## 72.4Ta2O5-27.6ZrO2 glass (mol%)
r²SCAN+rVV10 results
remark: a learned potential made the glass
electronic dielectric constant εel: 4.41
static relative permittivity: 18.9

## As22Ge21Se51S6 glass
r²SCAN+rVV10 results
remark: a learned potential made the glass
electronic dielectric constant εel: 7.62
static relative permittivity: 11.7

## 46Al2O3-46.7SiO2-7.3TiO2 glass (mol%)
r²SCAN+rVV10 results
remark: a learned potential made the glass
electronic dielectric constant εel: 2.67
static relative permittivity: 7.14

## 77ZrO2-23TiO2 glass (mol%)
r²SCAN+rVV10 results
remark: a learned potential made the glass
electronic dielectric constant εel: 5.06
static relative permittivity: 25.8

## As20In18Se62 glass
r²SCAN+rVV10 results
remark: a learned potential made the glass
electronic dielectric constant εel: 8.67
static relative permittivity: 22.7

## Al0.39B0.32Si0.29O0.674N0.647 glass
r²SCAN+rVV10 results
remark: a learned potential made the glass
electronic dielectric constant εel: 3.30
static relative permittivity: 8.19

## amorphous Si59Ba28Mg13 oxide
r²SCAN+rVV10 results
remark: a learned potential made the glass
electronic dielectric constant εel: 2.63
static relative permittivity: 8.65

## amorphous Ge25Se75
r²SCAN+rVV10 results
remark: a learned potential made the glass
electronic dielectric constant εel: 6.38
static relative permittivity: 8.53

## Si43H36N21 glass (ρ = 2.066 g/cm³)
r²SCAN+rVV10 results
remark: a learned potential made the glass
electronic dielectric constant εel: 5.58
static relative permittivity: 7.87

## Al0.53Si0.39B0.08O0.956N0.493 glass
r²SCAN+rVV10 results
remark: a learned potential made the glass
electronic dielectric constant εel: 3.07
static relative permittivity: 7.68

## 57.4B2O3-36.1SiO2-6.6Na2O glass (mol%)
r²SCAN+rVV10 results
remark: a learned potential made the glass
electronic dielectric constant εel: 2.22
static relative permittivity: 4.43

## Si0.64Zr0.17Ca0.1Al0.09O1.172N0.456 glass
r²SCAN+rVV10 results
remark: a learned potential made the glass
electronic dielectric constant εel: 3.17
static relative permittivity: 9.41

## 40HfO2-40ZrO2-20BaO glass (mol%)
r²SCAN+rVV10 results
remark: a learned potential made the glass
electronic dielectric constant εel: 4.15
static relative permittivity: 19.9

## Hf0.6La0.4O0.79N0.673 glass
r²SCAN+rVV10 results
remark: a learned potential made the glass
electronic dielectric constant εel: 5.56
static relative permittivity: 25.2

## amorphous Si35Zr15Te50 oxide
r²SCAN+rVV10 results
remark: a learned potential made the glass
electronic dielectric constant εel: 3.56
static relative permittivity: 13.8

## 61.1SnO2-14.6In2O3-12.5Ga2O3-11.8Al2O3 glass (mol%)
r²SCAN+rVV10 results
remark: a learned potential made the glass
electronic dielectric constant εel: 3.91
static relative permittivity: 13.3

## 52.9ZrO2-41.3TiO2-5.8La2O3 glass (mol%)
r²SCAN+rVV10 results
remark: a learned potential made the glass
electronic dielectric constant εel: 4.89
static relative permittivity: 26.3

## As21Se79 glass
r²SCAN+rVV10 results
remark: a learned potential made the glass
electronic dielectric constant εel: 7.70
static relative permittivity: 9.73

## amorphous La54Hf46 oxynitride with 15% N
r²SCAN+rVV10 results
remark: a learned potential made the glass
electronic dielectric constant εel: 4.72
static relative permittivity: 25.4

## 44.2TiO2-6.1Nb2O5-4.4Bi2O3-45.3TeO2 glass (mol%)
r²SCAN+rVV10 results
remark: a learned potential made the glass
electronic dielectric constant εel: 4.89
static relative permittivity: 25.1

## amorphous Ge46As18Se36
r²SCAN+rVV10 results
remark: a learned potential made the glass
electronic dielectric constant εel: 12.9
static relative permittivity: 22.6

## amorphous Ti65Al35 oxide
r²SCAN+rVV10 results
remark: a learned potential made the glass
electronic dielectric constant εel: 4.56
static relative permittivity: 20.3

## 49.1CaO-22.7Al2O3-28.2SiO2 glass (mol%)
r²SCAN+rVV10 results
remark: a learned potential made the glass
electronic dielectric constant εel: 2.79
static relative permittivity: 10.2

## Ge39Se53S8 glass
r²SCAN+rVV10 results
remark: a learned potential made the glass
electronic dielectric constant εel: 7.52
static relative permittivity: 14.0